| Formula | Symmetry | Case | Theory | Remark | net magnetic moment μ [μB/atom] |
|---|---|---|---|---|---|
| Mn2Co3PtNi2 | Cmmm, orthorhombic | - | AM05 | - | 1.53 |
| Fe3Co2Ga | C2/m, monoclinic | - | LDA | - | 1.72 |
| M-dysprosium niobate(010) | - | slab thickness = 5.5 Å | r²SCAN | - | 0.83 |
| Fe4CoAl2 | R-3m | (0001) surface, 17.3 Å film | LDA | - | 1.05 |
| ScZr4Co5 | P4/mmm | (101) surface, 9.2 Å film | HSE | - | 0.45 |
| La2FePdO6(11-20) | R-3, rhombohedral | slab thickness = 8.5 Å | GGA-PBEsol | not the ground state | 0.40 |
| Pd2NiAu | P4/mmm | (110) surface, 5.9 Å film | HSE | doubtful: the cells may be in different spin or electronic states, so their differences needn't come from the stated change | 0.44 |
| TaMn4Cd | F-43m, cubic | - | vdW-DF-cx | - | 0.36 |
| Hf5MnFe4(110) | P4/mmm, tetragonal | slab thickness = 8.8 Å | r²SCAN | - | 0.57 |
| MnRhCoSi | F-43m | - | r2SCAN+rVV10 | - | 1.25 |
| Co5Pt4(110) | I4/mmm, tetragonal | slab thickness = 11.1 Å | r²SCAN | - | 1.31 |
| CoFe2Se4(010) | C2/m, monoclinic | slab thickness = 8.7 Å | GGA-PBEsol | - | 0.43 |